Calculated properties

We ran r2SCAN+rVV10 on the reaction HfCpCl3 → Hf(C5H5)Cl2* + Cl* (HfCpCl3 = trichloro(cyclopentadienyl)hafnium) at a full inhibitor layer of aniline (bound by aniline → C6H6N* + ½ H2; 2.7 per nm²) on bare (110) face of tungsten (surface cell area 1.48 nm²) (remark: not checked against measurements) and found that its ΔEr for forming the adsorbed products from the non-interacting reactants is -0.98 eV.

When bis(ethylcyclopentadienyl)ruthenium adsorbed on a full inhibitor layer of aniline (bound by aniline → C6H6N* + H*; 2.7 per nm²), less one molecule per cell, on amorphous Al2O3 with no terminating surface groups (surface cell area 1.11 nm²) is calculated with transition-state theory on r2SCAN+rVV10 (remark: not checked against measurements; crowded by its periodic images; one patch of a glass that a learned potential made; with estimated vibrations), the Arrhenius Ea for molecular desorption at 250 °C is 1.18 eV, the log10 of the pre-exponential for desorption of the adsorbed molecule without reaction, in s⁻¹, at 250 °C is 18.2, the decadic logarithm of the molecular desorption rate constant in s⁻¹ at 150 °C is 4.1, the decadic logarithm of the molecular desorption rate constant in s⁻¹ at 250 °C is 6.9 and the decadic logarithm of the molecular desorption rate constant in s⁻¹ at 350 °C is 8.7.

When the reaction O-H* + Cu(hfac)2 → O-Cu(hfac)* + Hhfac (Cu(hfac)2 = bis(hexafluoroacetylacetonato)copper) on amorphous SiO2 with 4.1 OH per nm² (2.90 nm² cell, gas at 10 Pa) is calculated with transition-state theory on r2SCAN+rVV10 (remark: this method missed its lab check on sticking probabilities; one patch of a glass that a learned potential made; the slab has a lower form), the log₁₀ of the net reaction rate per surface site (s⁻¹) at 150 °C, side reactions ignored is -0.2, the log₁₀ of the net reaction rate per surface site (s⁻¹) at 250 °C, side reactions ignored is 1.1, the log₁₀ of the net reaction rate per surface site (s⁻¹) at 350 °C, side reactions ignored is 0.9 and the log₁₀ of the net reaction rate per surface site (s⁻¹) at 450 °C, side reactions ignored is 0.5.

When H2 adsorbed on β-Si3N4(0001) with 6.0 OH and 6.0 NH per nm², carrying the product of O-H* + MoCp2H2 → O-MoH(C5H5)2* + H2 (surface cell area 1.50 nm²) is calculated with transition-state theory on ωB97M-V//r2SCAN+rVV10 (remark: not checked against measurements; the slab has a lower form), the decadic logarithm of the molecular desorption rate constant in s⁻¹ at 150 °C is 12.5, the decadic logarithm of the molecular desorption rate constant in s⁻¹ at 250 °C is 12.5, the decadic logarithm of the molecular desorption rate constant in s⁻¹ at 350 °C is 12.5 and the decadic logarithm of the molecular desorption rate constant in s⁻¹ at 450 °C is 12.5.

We ran transition-state theory on rev-vdW-DF2//r2SCAN+rVV10 on tricarbonyl(trimethylenemethane)ruthenium adsorbed on a full inhibitor layer of (dimethylamino)dimethyl(3,3,3-trifluoropropyl)silane (bound by SiMe2(C2H4CF3)(NMe2) → SiC7H15NF3* + ½ H2; 1.9 per nm²), less one molecule per cell, on bare (0001) face of ruthenium (surface cell area 1.57 nm²) (remark: not checked against measurements; with estimated vibrations) and found that its Arrhenius Ea for molecular desorption at 250 °C is 0.99 eV, its decadic logarithm of the molecular desorption rate constant in s⁻¹ at 150 °C is 6.4, its decadic logarithm of the molecular desorption rate constant in s⁻¹ at 250 °C is 8.7 and its decadic logarithm of the molecular desorption rate constant in s⁻¹ at 350 °C is 10.2.

We ran optB88-vdW//r2SCAN+rVV10 on the reaction MoO2(acac)2 → C10H13MoO6* + H* (by C-H scission, on the surface's metal atoms; MoO2(acac)2 = bis(acetylacetonato)dioxomolybdenum) on clean TiN (100) facet (surface cell area 1.78 nm²) (remark: not checked against measurements) and found that its ΔEr for forming the adsorbed products from the non-interacting reactants is -4.70 eV.

When the reaction O-H* + MoO2Cl2 → O-MoO2Cl* + HCl at a full inhibitor layer of bis(dimethylamino)dimethylsilane (bound by SiMe2(NMe2)2 + H* → SiC4H12N* + C2H7N; 1.7 per nm²) on a-HfO2 with an OH site density of 6.7 sites/nm² (1.19 nm² supercell, gas pressure 10 Pa) is calculated with transition-state theory on HSE06-D3(BJ)//r2SCAN+rVV10 (remark: not checked against measurements; a structure isn't fully relaxed; from a constrained structure, not a true saddle; one patch of a glass that a learned potential made; with estimated vibrations), the log₁₀ of the net reaction rate per surface site (s⁻¹) at 250 °C, side reactions ignored is 4.2, the log₁₀ of the net reaction rate per surface site (s⁻¹) at 400 °C, side reactions ignored is 4.2 and the log₁₀ of the net reaction rate per surface site (s⁻¹) at 550 °C, side reactions ignored is 4.1.

We ran rev-vdW-DF2//r2SCAN+rVV10 on the reaction C4H12NSi* + H2 → C4H13NSi + H* at a full inhibitor layer of bis(dimethylamino)dimethylsilane (bound by SiMe2(NMe2)2 + H* → SiC4H12N* + C2H7N; 2.8 per nm²) on Co native oxide surface model: wurtzite CoO(0001), 5.7 OH/nm², all bridging (surface cell area 1.40 nm²) (remark: r2SCAN+rVV10 missed its lab check on layers' densities and losses; a higher saddle may lie on the way; this method nearly closes the oxide's gap) and found that its energy barrier with respect to the adsorbed state is 2.18 eV and its ETS − E(separated reactants) is 2.12 eV.